DFT results

Q: What does r2SCAN+rVV10 give for hexagonal Er5Ga3 (P63/mcm, #193)?
A: The E_f is -0.59 eV atom⁻¹.

Task: estimate the r2SCAN+rVV10 result for trigonal AlSi2Te6Tl3 (P-31c, #163).
Answer: net spin moment 0.00 μB per atom

Q: What does anisotropic Eliashberg theory in r2SCAN give for TiV2C3 (Immm) (spin-orbit: if heavy)?
A: The r2SCAN superconducting critical temperature from the anisotropic Eliashberg equations with any spin–orbit coupling (SOC) correction applied is 10.0 K.

Task: estimate the r2SCAN meta-GGA result for Ti3Ge (Cmcm).
Answer: mean atomic volume 16.0 A^3/atom

Q: What does Boltzmann equation in r2SCAN give for cubic Al5O12Sc3 (Ia-3d, #230)?
A: The max/min LTC anisotropy at 300 K (DFT-r2SCAN + BTE) is 1.00, the mean phonon Γ/ω at 300 K (r2SCAN BTE) is 2.58 % and the average κL at 300 K (BTE, r2SCAN) is 5.14 W m-1 K-1.

Task: estimate the r2SCAN meta-GGA result for a (211) slab of tetragonal Al5Ba4GaO16W (I-4m2, #119).
Answer: specific surface energy 1.10 J m-2

Q: What does r2SCAN+U give for tetragonal BeO4V2 (I41/a, #88)?
A: The volumetric mass density is 4.58 g/cm^3 and the decomposition energy ΔEd (compound minus competing phases) is 64 meV per atom.

Task: estimate the r2SCAN+U result for monoclinic FNi2O4V (P21/c, #14) (temperature: 300).
Answer: Γ_4ph/Γ_total of heat-carrying phonons at 300 K (r2SCAN+U, BTE) 6.6 % and Λ50 (r2SCAN+U phonon BTE, 300 K) 48.5 nm